Computed values

We ran rev-vdW-DF2 on an ordered monolayer of the thiol C6H5F9S (R-SH → RS* + ½ H2, R = 1H,1H,2H,2H-perfluorohexyl) on clean platinum (111) surface (3 molecules/nm², 1 per cell) (remark: this kind of calculation missed its lab check) and found that its molecular layer thickness, taken as the vertical distance from the uncoated surface's top atom to the layer's top atom, H not counted is 7.9 Å.